Computed values

Crystal & Space group & Case & Functional & Remark & Result \\
\hline
ZnO (wurtzite) & - & monodomain (0001) layer at a biaxial strain of 0% & DFT (r2SCAN) & not checked against measurements & e33 1.26 C/m2; e31 -0.64 C/m2; e15 -0.50 C/m2; substrate-clamped piezoelectric coefficient (e$_{31}$,f) -1.28 C/m2 \\
bare silicon (001) surface with a 2×1 reconstruction & - & band of the As-H stretch of AsH2 bonded to Ge (the lower in wavenumber of 2 such; one mode per cell) at the reacting site after the step AsH3(g) → AsH2* + H* (at neighbouring atoms of two dimers in one row (bare Ge and bare Ge)), cell covering 2.4 square nanometres & rev-vdW-DF2 & the product may have lower forms & harmonic frequency 2022 1/cm \\
beta-silicon nitride & - & chromium incorporated on the silicon sublattice (CrSi), charge -1, spin 3/2, about Cs symmetry, nucleus: Si with 4 N at 1.68 to 1.76 Å, 3.0 Å from the atom with the most spin, mean of 2 alike & r2SCAN on HSE06 geometries & - & spin density integrated over the atom's Voronoi cell 0.008 electrons \\
amorphous HfO$_2$ with F (rearranged, 0.8 HF adsorbed per nm²) & - & reaction HF(g) → HF(surface, split or whole), simulation cell with a 1.20 nm² cross-section parallel to the surface & r2SCAN+rVV10 & not checked against measurements; one patch of a glass that a learned potential made & mean energy of reaction for building up this coverage from zero -1.43 eV \\
diamond-cubic Ge & Fd-3m & N on Ge's site next to Si on Ge's site, net spin 1 μB at charge 0 and 0 μB at charge -1 & DFT (r2SCAN) & - & configuration coordinate displacement ΔQ for the 0/-1 transition 3.43 amu^½ Å; largest atom displacement on changing charge state, 0/-1 0.29 angstrom \\
amorphous InGaZnO4 & - & Zn atom (neighbours O at 1.88, 1.95 and 2.01 Å; nearest metal In at 2.99 Å; 1.8 Å from the defect) at an O vacancy (charge +1; the missing O was bonded to 3 In and 1 Zn; nearest metals Zn at 1.8 Å, In at 2.0 Å, In at 2.3 Å, In at 2.5 Å and Ga at 3.6 Å) & DFT (r2SCAN) & not checked against measurements; a learned potential made the glass; the isotropic part lacks core polarization; this form is never the stable one in HSE06 & contact hyperfine coupling to the Zn-67 nucleus 156 MHz; ⁶⁷Zn hyperfine coupling A$_{xx}$ (smallest-magnitude principal value) 148 MHz; ⁶⁷Zn hyperfine principal value (intermediate in magnitude) 150 MHz; ⁶⁷Zn hyperfine tensor eigenvalue of greatest magnitude 171 MHz \\
aqueous reaction H3PO4 + Si(OH)3(OSiF2(OSi(OH)3)) → SiF2(OSi(OH)3)(OP(O)(OH)2) + Si(OH)4 & - & un-ionized molecules at 1 M in pure water, without explicit solvation & r2SCAN-D4/SMD//B3LYP-D4 & checked against only a few measurements & Δ$_r$G(25 °C) 15.4 kJ mol⁻¹ \\
CH$_3$C(O)OOH + SiH$_2$(OH)(SiH$_2$OH) reaction yielding CH$_3$COOH + SiH$_2$(OH)(OSiH$_2$OH) in water & - & un-ionized molecules at 1 M in pure water, without explicit solvation & ωB97M-V/SMD//B3LYP-D4 & checked against only a few measurements & Δ$_r$G(25 °C) -574.1 kJ mol⁻¹; electronic energy of reaction -584.3 kJ mol⁻¹ \\
ZrCp(NMe2)3 adsorbed on bare monoclinic ZrO2(-111) & - & 0.75 intact molecules per nm² & r2SCAN+rVV10 & - & Bader charge on the adsorbate (net, positive for electron loss) 0.08 e; E$_{vac}$(after adsorption) − E$_{vac}$(before adsorption) -1.04 eV \\
the aqueous cleavage of the Ga-As bond of Ga(OH)2(H2O)-AsH2 (a cluster model of GaAs) by water & - & 2 further explicit waters, in pure water, hydrolysis & LC-ωPBE-D3(BJ)/SMD//B3LYP-D4 & this method missed its lab check; the change with temperature is unreliable; the metal has fewer neighbors than in many solids, so may react far more easily than its film; the metal may hold too few waters; ωB97M-V's barriers on metals are below measured ones & log10(k$_{Eyring}$/s⁻¹) per bond at 80 °C in pure water 1.7; log10(k$_{Eyring}$/s⁻¹) per bond at 160 °C in pure water 2.0 \\
fluorinated ($\bar{1}$11) facet of m-HfO$_2$ carrying 18.3 F per square nanometre & - & reaction HfCl3* + F* + HCl(g) → HfCl4* + HF(g) at a top Hf atom (originally bonded to already come out onto the surface, 6.3 Å from its site, and has 6 F), rebuilt surface geometry, in-plane cell area 1.31 nm² & HSE06-D3(BJ)//r2SCAN+rVV10 & not checked against measurements; a state may be metastable; includes a rearrangement of the surface; the surface has many rebuilt forms, and lower ones may exist; the surface is metastable, as it has a lower form & energy of reaction for ligand uptake 0.36 eV \\
non-crystalline Ga-Zn oxide of metal composition Ga:Zn = 2:1 & - & O atom (bonded to 2 Ga and 1 Zn at 1.79 to 2.17 Å), pristine, quenched model 2 & LAK on r2SCAN geometries & such values missed their lab check; a learned potential made the glass & ¹⁷O quadrupolar coupling constant C_Q 3.92 MHz \\